{"formula": "C₅H₇NO", "sg": "P2₁/c", "xc": "r2SCAN+rVV10 shifted to the HSE06 gap", "RI at 589 nm (23° from the c axis)": 1.54, "index of refraction for b-polarized light (589 nm)": 1.92, "real part of the refractive index at 589 nm with the electric field 35° off the a axis": 1.92}
{"formula": "RhAg₃Cl₆", "sg": "P2₁/c", "xc": "r2SCAN shifted to the HSE06 gap", "RI at 589 nm (60° from the c axis)": 2.39, "real part of the refractive index at 589 nm with the electric field 26° off the a axis": 2.45, "index of refraction for b-polarized light (589 nm)": 2.51}
{"formula": "Na2VAs2", "sg": "Ibam", "xc": "r2SCAN shifted to the HSE06 gap", "index of refraction along a at a wavelength of 589 nm": 2.82, "index of refraction for b-polarized light (589 nm)": 2.88, "RI at 589 nm (along c)": 3.00}
{"formula": "TlMnC₂O₆", "sg": "P1̄", "xc": "r2SCAN+U shifted to the HSE06 gap", "RI at 589 nm (47° from the c axis)": 1.76, "RI at 589 nm (43° from the c axis)": 2.05, "real part of the refractive index at 589 nm with the electric field 28° off the a axis": 2.19}
{"formula": "MgCa₂Br₆", "sg": "C2/m", "xc": "r2SCAN+rVV10 shifted to the HSE06 gap", "real part of the refractive index at 589 nm with the electric field 34° off the a axis": 1.81, "index of refraction for b-polarized light (589 nm)": 1.84, "RI at 589 nm (46° from the c axis)": 1.85}
{"formula": "TiCr₂O₅", "sg": "Cmcm", "xc": "r2SCAN+U shifted to the HSE06 gap", "index of refraction along a at a wavelength of 589 nm": 2.27, "index of refraction for b-polarized light (589 nm)": 2.30, "RI at 589 nm (along c)": 2.35}
{"formula": "LuLi₃Br₆", "sg": "C2/c", "xc": "r2SCAN+rVV10 shifted to the HSE06 gap", "refractive index at 589 nm normal to the ab plane": 1.88, "index of refraction along a at a wavelength of 589 nm": 1.89, "index of refraction for b-polarized light (589 nm)": 1.90}
{"formula": "Ba₄SiAs₄", "sg": "P4₂/nmc", "xc": "r2SCAN+rVV10 shifted to the HSE06 gap", "RI at 589 nm (polarization ⊥ c)": 3.22, "RI at 589 nm (along c)": 3.56}
{"formula": "TcFr₂F₇", "sg": "C2/c", "xc": "r2SCAN shifted to the HSE06 gap", "index of refraction along a at a wavelength of 589 nm": 1.61, "index of refraction for b-polarized light (589 nm)": 1.65, "refractive index at 589 nm normal to the ab plane": 1.65}
{"formula": "Fe₆Ba₂O₁₁", "sg": "Pnnm", "xc": "r2SCAN+U shifted to the HSE06 gap", "index of refraction along a at a wavelength of 589 nm": 2.11, "index of refraction for b-polarized light (589 nm)": 2.10, "RI at 589 nm (along c)": 2.12}
{"formula": "C₁₅H₁₃BrO₅S", "sg": "P1̄", "xc": "r2SCAN+rVV10 shifted to the HSE06 gap", "real part of the refractive index at 589 nm with the electric field 24° off the a axis": 1.62, "refractive index at 589 nm in a direction 20° from the b axis": 1.93, "RI at 589 nm (36° from the c axis)": 1.97}
{"formula": "RhSbSe3", "sg": "Pnma", "xc": "r2SCAN shifted to the HSE06 gap", "index of refraction along a at a wavelength of 589 nm": 4.67, "index of refraction for b-polarized light (589 nm)": 5.83, "RI at 589 nm (along c)": 4.64}
{"formula": "AgKSO₄", "sg": "P6₃", "xc": "r2SCAN shifted to the HSE06 gap", "RI at 589 nm (polarization ⊥ c)": 1.62, "RI at 589 nm (along c)": 1.61}
{"formula": "TiCs₃F₈", "sg": "Cmcm", "xc": "r2SCAN shifted to the HSE06 gap", "index of refraction along a at a wavelength of 589 nm": 1.48, "index of refraction for b-polarized light (589 nm)": 1.59, "RI at 589 nm (along c)": 1.49}
{"formula": "Cr₂S₃", "sg": "P1̄", "xc": "r2SCAN shifted to the HSE06 gap", "RI at 589 nm (24° from the c axis)": 3.75, "refractive index at 589 nm in a direction 14° from the b axis": 3.84, "real part of the refractive index at 589 nm with the electric field 35° off the a axis": 4.14}
{"formula": "HgCs₃Cl₅", "sg": "Pnma", "xc": "r2SCAN+rVV10 shifted to the HSE06 gap", "index of refraction along a at a wavelength of 589 nm": 1.71, "index of refraction for b-polarized light (589 nm)": 1.76, "RI at 589 nm (along c)": 1.73}
{"formula": "TaLiN₂", "sg": "C2/c", "xc": "r2SCAN shifted to the HSE06 gap", "real part of the refractive index at 589 nm with the electric field 55° off the a axis": 3.06, "index of refraction for b-polarized light (589 nm)": 3.36, "RI at 589 nm (23° from the c axis)": 3.40}
{"formula": "Ca₂RbBr₅", "sg": "Immm", "xc": "r2SCAN+rVV10 shifted to the HSE06 gap", "index of refraction along a at a wavelength of 589 nm": 1.82, "index of refraction for b-polarized light (589 nm)": 1.84, "RI at 589 nm (along c)": 1.85}
{"formula": "AuAsTe", "sg": "Pca2₁", "xc": "r2SCAN+rVV10 shifted to the HSE06 gap", "index of refraction along a at a wavelength of 589 nm": 3.67, "index of refraction for b-polarized light (589 nm)": 5.45, "RI at 589 nm (along c)": 5.15}
{"formula": "ScHgCsCl₆", "sg": "P312", "xc": "r2SCAN+rVV10 shifted to the HSE06 gap", "RI at 589 nm (polarization ⊥ c)": 1.79, "RI at 589 nm (along c)": 1.75}
{"formula": "SnInRbAs₂", "sg": "C2/m", "xc": "r2SCAN+rVV10 shifted to the HSE06 gap", "RI at 589 nm (16° from the c axis)": 3.65, "index of refraction for b-polarized light (589 nm)": 5.18, "real part of the refractive index at 589 nm with the electric field 16° off the a axis": 5.80}
{"formula": "NaYGe2O6", "sg": "C2/c", "xc": "r2SCAN shifted to the HSE06 gap", "RI at 589 nm (4° from the c axis)": 1.72, "index of refraction for b-polarized light (589 nm)": 1.73, "refractive index nearly perpendicular to (100) at a wavelength of 589 nm": 1.75}
{"formula": "V₂Tm₅O₁₂", "sg": "C2/m", "xc": "r2SCAN+U shifted to the HSE06 gap", "index of refraction for b-polarized light (589 nm)": 0.20, "RI at 589 nm (along c)": 2.17, "RI (589 nm, ⊥ bc plane)": 2.40}
{"formula": "CrPSe₂S₂", "sg": "C2/m", "xc": "r2SCAN+rVV10 shifted to the HSE06 gap", "RI at 589 nm (along c)": 2.67, "index of refraction for b-polarized light (589 nm)": 3.16, "index of refraction along a at a wavelength of 589 nm": 3.29}
{"formula": "CaY2O4", "sg": "Cmcm", "xc": "r2SCAN shifted to the HSE06 gap", "index of refraction along a at a wavelength of 589 nm": 1.96, "index of refraction for b-polarized light (589 nm)": 1.95, "RI at 589 nm (along c)": 1.89}
{"formula": "SrAc2S4", "sg": "I-42d", "xc": "r2SCAN+rVV10 shifted to the HSE06 gap", "RI at 589 nm (polarization ⊥ c)": 2.52, "RI at 589 nm (along c)": 2.54}
{"formula": "AgF₂", "sg": "Cmce", "xc": "r2SCAN shifted to the HSE06 gap", "index of refraction along a at a wavelength of 589 nm": 2.84, "index of refraction for b-polarized light (589 nm)": 1.73, "RI at 589 nm (along c)": 2.68}
{"formula": "Mo₄LaRb₅O₁₆", "sg": "P2/m", "xc": "r2SCAN shifted to the HSE06 gap", "index of refraction for b-polarized light (589 nm)": 1.85, "real part of the refractive index at 589 nm with the electric field 51° off the a axis": 1.85, "RI at 589 nm (33° from the c axis)": 1.89}
{"formula": "TaMg₂AcN₄", "sg": "Pmn2₁", "xc": "r2SCAN shifted to the HSE06 gap", "index of refraction along a at a wavelength of 589 nm": 2.44, "index of refraction for b-polarized light (589 nm)": 2.38, "RI at 589 nm (along c)": 2.38}
{"formula": "MgRhPuO6", "sg": "P-31c", "xc": "r2SCAN shifted to the HSE06 gap", "RI at 589 nm (polarization ⊥ c)": 3.85, "RI at 589 nm (along c)": 2.89}
{"formula": "Ti₂MnNa₃S₆", "sg": "P1̄", "xc": "r2SCAN shifted to the HSE06 gap", "refractive index at 589 nm in a direction 54° from the b axis": 2.89, "RI at 589 nm (27° from the c axis)": 2.71, "real part of the refractive index at 589 nm with the electric field 21° off the a axis": 3.05}
{"formula": "RhMgCuF₆", "sg": "P4₂nm", "xc": "r2SCAN shifted to the HSE06 gap", "RI at 589 nm (polarization ⊥ c)": 0.07, "RI at 589 nm (along c)": 0.73}